Calculated properties

Q: What does DFT-r2SCAN give for Ag2HgBr4 (I-42m)?
A: The hole mass (harmonic mean over directions) is 0.788 m_e.

Q: What does HISS give for $\mathrm{Ru_{Ta}}$ (6-fold site) in LiSrHTa$_{2}$O$_{7}$ (Ama2) (dopant: Ru, 25%) (remark: doubtful)?
A: The calculated widest gap near the Fermi level is 2.039 eV.

Task: estimate the N12 result for a neutral Al-on-N antisite (site 2 of 2) in Zr4AlN3 (P63/mmc) (48-atom cell, from the pure elements) (remark: doubtful: it includes the strain energy of another functional's geometry).
Answer: defect formation energy 6.2 eV

Task: estimate the DFT-HSE06 result for a (1 1 0)-oriented surface of NbIr$_{8}$ (I4/mmm) (d$_{slab}$ = 11.6 Å) (remark: doubtful: it includes the strain energy of another functional's geometry).
Answer: surface energy 3.2 J/m²